First-principles data

1. GeV3C3Sn (Pmm2): DFT-PBEsol maximum first-shell C–neighbour separation r$_{max}$ 2.145 Å
2. Sn$_{2}$Si$_{2}$Ge$_{3}$C (Cm, No. 8), under biaxial strain of -1.5% in the (100) plane: DFT-PBE maximum first-shell C–neighbour separation r$_{max}$ 2.311 Å, out-of-plane strain ε$_{⊥}$ for the (100) orientation 0.684 %
3. PbC$_{2}$O$_{4}$ (P$\bar{1}$, No. 2): rev-vdW-DF2 maximum first-shell C–neighbour separation r$_{max}$ 1.276 Å
4. HfZrCN (Pm, No. 6), uniaxial [010] strain of +1%: DFT-PBEsol maximum first-shell C–neighbour separation r$_{max}$ 2.316 Å, mean lateral strain ε$_{lat}$ -0.212 %
5. W$_{3}$MoC$_{4}$ (Imm2, No. 44), uniaxial [100] strain of -0.75%: DFT-PBEsol maximum first-shell C–neighbour separation r$_{max}$ 2.195 Å, mean lateral strain ε$_{lat}$ 0.171 %
6. Sb2CO5 (Imm2), at 3 GPa: PBE+D3(BJ) maximum first-shell C–neighbour separation r$_{max}$ 1.283 Å, volumetric strain -3.315 %
7. TaNb5C2N4 (C2/m), +0.8% biaxial strain in the (010) plane: DFT-r2SCAN maximum first-shell C–neighbour separation r$_{max}$ 2.188 Å, out-of-plane strain ε$_{⊥}$ for the (010) orientation -0.588 %
8. Ge$_{3}$Si$_{2}$C$_{3}$ (Pm, No. 6), under biaxial strain of +0.8% in the (100) plane: DFT-PBEsol maximum first-shell C–neighbour separation r$_{max}$ 2.047 Å, out-of-plane strain ε$_{⊥}$ for the (100) orientation -0.672 %
9. Li$_{4}$C$_{2}$PN$_{3}$ (Amm2, No. 38), uniaxial [001] strain of +2.4%: DFT-PBEsol maximum first-shell C–neighbour separation r$_{max}$ 1.245 Å, mean lateral strain ε$_{lat}$ -1.060 %
10. TaNb$_{3}$C$_{2}$N$_{2}$ (Pmm2, No. 25), under biaxial strain of -0.75% in the (100) plane: DFT-PBE maximum first-shell C–neighbour separation r$_{max}$ 2.223 Å, out-of-plane strain ε$_{⊥}$ for the (100) orientation 0.500 %
11. ZrTa$_{3}$C$_{4}$ (C2/m, No. 12), under biaxial strain of -0.5% in the (001) plane: DFT-r2SCAN maximum first-shell C–neighbour separation r$_{max}$ 2.320 Å, out-of-plane strain ε$_{⊥}$ for the (001) orientation 0.248 %
12. Si$_{8}$C$_{3}$Ge$_{5}$ (Cm, No. 8), under biaxial strain of +2.4% in the (001) plane: DFT-PBEsol maximum first-shell C–neighbour separation r$_{max}$ 2.155 Å, out-of-plane strain ε$_{⊥}$ for the (001) orientation -3.888 %
13. Ta$_{4}$Nb$_{4}$SiCN$_{4}$ (C222, No. 21), under biaxial strain of -3% in the (001) plane: DFT-PBEsol maximum first-shell C–neighbour separation r$_{max}$ 2.154 Å, out-of-plane strain ε$_{⊥}$ for the (001) orientation 2.609 %
14. CaCO$_{3}$ (Pnma, No. 62): DFT-r2SCAN maximum first-shell C–neighbour separation r$_{max}$ 1.295 Å
15. CrCTe (Pmn2$_{1}$, No. 31), under biaxial strain of -1% in the (010) plane: DFT-PBE maximum first-shell C–neighbour separation r$_{max}$ 2.172 Å, out-of-plane strain ε$_{⊥}$ for the (010) orientation 1.062 %
16. Ge$_{7}$C (C2/m, No. 12), under biaxial strain of +0.75% in the (001) plane: DFT-PBEsol maximum first-shell C–neighbour separation r$_{max}$ 2.101 Å, out-of-plane strain ε$_{⊥}$ for the (001) orientation -0.455 %
17. Hf$_{2}$NbTi$_{2}$C$_{5}$ (Imm2, No. 44), under biaxial strain of +2% in the (001) plane: DFT-r2SCAN maximum first-shell C–neighbour separation r$_{max}$ 2.315 Å, out-of-plane strain ε$_{⊥}$ for the (001) orientation -0.925 %
18. PbGeCO$_{6}$ (P2, No. 3), at 7.5 gigapascals: DFT-PBE maximum first-shell C–neighbour separation r$_{max}$ 1.392 Å, volumetric strain -10.71 %
19. Ge$_{2}$CO$_{6}$ (C222, No. 21), at 7.5 gigapascals: DFT-PBE maximum first-shell C–neighbour separation r$_{max}$ 1.377 Å, volumetric strain -6.295 %
20. CSi$_{7}$ (Amm2, No. 38), uniaxial [010] strain of -0.5%: DFT-PBEsol maximum first-shell C–neighbour separation r$_{max}$ 2.115 Å, mean lateral strain ε$_{lat}$ 0.129 %
21. TiTaC$_{2}$ (C2/m, No. 12), uniaxial [001] strain of +2.25%: DFT-r2SCAN maximum first-shell C–neighbour separation r$_{max}$ 2.270 Å, mean lateral strain ε$_{lat}$ -0.443 %
22. monoclinic Nb6C5 (C2/m), +2.4% biaxial strain in the (001) plane: DFT-PBEsol maximum first-shell C–neighbour separation r$_{max}$ 2.285 Å, out-of-plane strain ε$_{⊥}$ for the (001) orientation -1.557 %
23. Ge$_{2}$SiC (Pmm2, No. 25), at 3 gigapascals: DFT-PBEsol maximum first-shell C–neighbour separation r$_{max}$ 2.024 Å, volumetric strain -2.700 %
24. Ta$_{3}$Nb$_{2}$C$_{5}$ (C2/m, No. 12), under biaxial strain of +1.2% in the (001) plane: DFT-PBE maximum first-shell C–neighbour separation r$_{max}$ 2.284 Å, out-of-plane strain ε$_{⊥}$ for the (001) orientation -0.624 %
25. Ti$_{2}$Hf$_{3}$Nb$_{2}$C$_{7}$ (Imm2, No. 44): DFT-PBEsol maximum first-shell C–neighbour separation r$_{max}$ 2.294 Å
26. Hf$_{2}$Ta$_{3}$WC$_{6}$ (C2, No. 5), uniaxial [100] strain of -1%: DFT-PBE maximum first-shell C–neighbour separation r$_{max}$ 2.286 Å, mean lateral strain ε$_{lat}$ 0.246 %
27. Nb$_{4}$CP$_{3}$ (Pmmm, No. 47), at 20 gigapascals: DFT-PBEsol maximum first-shell C–neighbour separation r$_{max}$ 2.383 Å, volumetric strain -8.286 %
28. HfTa$_{2}$NbC$_{4}$ (Cm, No. 8), under biaxial strain of -1.5% in the (001) plane: DFT-r2SCAN maximum first-shell C–neighbour separation r$_{max}$ 2.283 Å, out-of-plane strain ε$_{⊥}$ for the (001) orientation 0.808 %
29. Zr6CN5 (C2/m), +1.5% biaxial strain in the (010) plane: DFT-PBE maximum first-shell C–neighbour separation r$_{max}$ 2.322 Å, out-of-plane strain ε$_{⊥}$ for the (010) orientation -0.577 %
30. HfZr$_{2}$Nb$_{2}$C$_{2}$N$_{3}$ (Imm2, No. 44), uniaxial [100] strain of +2.4%: DFT-PBEsol maximum first-shell C–neighbour separation r$_{max}$ 2.329 Å, mean lateral strain ε$_{lat}$ -0.564 %
31. SnSi$_{3}$C$_{2}$Ge$_{2}$ (Pm, No. 6), at 20 gigapascals: DFT-r2SCAN maximum first-shell C–neighbour separation r$_{max}$ 1.901 Å, volumetric strain -12.88 %
32. Sn$_{2}$Si$_{3}$CGe$_{4}$ (Imm2, No. 44), under biaxial strain of -1% in the (001) plane: DFT-r2SCAN maximum first-shell C–neighbour separation r$_{max}$ 2.293 Å, out-of-plane strain ε$_{⊥}$ for the (001) orientation 0.804 %